Computed values

Crystal & Case & Theory & Remark & Minimum He ion energy needed to transfer the threshold recoil energy [eV] & Minimum Ne ion energy needed to transfer the threshold recoil energy [eV] & Minimum Ar ion energy needed to transfer the threshold recoil energy [eV] & Minimum Kr ion energy needed to transfer the threshold recoil energy [eV] & Minimum Xe ion energy needed to transfer the threshold recoil energy [eV] & Lowest primary electron energy able to impart the threshold recoil [keV] \\
\hline
tungsten (110) (clean starting surface, added hydrogen coverage 1.2 nm⁻²) & recoil ejection of H from the surface, kick along the outward normal to the H atom, which has 3 H-W bonds to the surface and is outermost, 0.85 nm² cell at 0 K & r²SCAN molecular dynamics & this method missed its lab check on differences between elements' cohesive energies; from the kinematics of one elastic head-on hit from behind, so not a sputtering threshold & 4.96 & 17.6 & 33.2 & 67.9 & 105 & 1.47 \\
monolayer of MoS2, then modified (S replaced by 2 O: 2.9 per nm²) & recoil ejection of S from the surface, kick along the outward normal to the S atom, which has 4 S-Mo bonds to the surface and lies 2.17 Å below the highest atom, 1.40 nm² cell at 0 K & r²SCAN molecular dynamics & not checked against measurements; it passes close to another atom; from the kinematics of one elastic head-on hit from behind, so not a sputtering threshold & 19.2 & 7.97 & 7.65 & 9.44 & 12.0 & 101 \\
OCH$_3$-bearing α-cristobalite SiO$_2$(101), 4.9 per nm² & recoil ejection of O from the surface, kick along the outward normal to the O atom, which has 2 O-Si bonds to the surface and lies 3.31 Å below the highest atom, 1.63 nm² cell at 0 K & r²SCAN molecular dynamics & not checked against measurements; from the kinematics of one elastic head-on hit from behind, so not a sputtering threshold & 18.3 & 11.9 & 14.3 & 21.7 & 30.2 & 79.2 \\
bare Co(0001) & recoil ejection of Co from the surface, kick 25° from the outward normal at a random open azimuth to the Co atom, which has 9 Co-Co bonds to the surface and is outermost, 0.63 nm² cell at 0 K & r²SCAN molecular dynamics & this method missed its lab check on differences between elements' cohesive energies; a weaker kick sends it skimming sideways, and might free it in the end; from the kinematics of one elastic head-on hit from behind, so not a sputtering threshold & 32.3 & 10.1 & 7.99 & 7.93 & 9.00 & 176 \\
HfO$_2$($\bar{1}$11) in its monoclinic phase, terminated by 2.3 terminal and 2.3 bridging OH per square nanometre, with OH then replaced by F at a density of 3.1 per square nanometre & recoil ejection of F from the surface, kick along the outward normal to the F atom, which has 2 F-Hf bonds to the surface and lies 1.11 Å below the highest atom, 1.31 nm² cell at 0 K & r²SCAN molecular dynamics & not checked against measurements; the fragment may still share charge with the slab where its flight was stopped; from the kinematics of one elastic head-on hit from behind, so not a sputtering threshold & 14.4 & 8.28 & 9.46 & 13.7 & 18.7 & 67.2 \\
fluorinated wurtzite ZnO(0001), with 5.6 bridging F per nm² & recoil ejection of F from the surface, kick along the outward normal to the F atom, which has 3 F-Zn bonds to the surface and lies 0.01 Å below the highest atom, 1.08 nm² cell at 0 K & r²SCAN molecular dynamics & not checked against measurements; the fragment may still share charge with the slab where its flight was stopped; not converged with the k-mesh; from the kinematics of one elastic head-on hit from behind, so not a sputtering threshold & 9.38 & 5.40 & 6.17 & 8.95 & 12.2 & 44.7 \\
H-passivated Si$_{0.5}$Ge$_{0.5}$(100)-2×1 (one H on every dimer atom) after an uptake of 4.9 HF/nm² & recoil ejection of H from the surface, kick along the outward normal to the H atom, which has 1 H-Ge bond to the surface and lies 0.91 Å below the highest atom, 1.22 nm² cell at 0 K & r²SCAN molecular dynamics & not checked against measurements; from the kinematics of one elastic head-on hit from behind, so not a sputtering threshold & 5.86 & 20.8 & 39.2 & 80.2 & 125 & 1.73 \\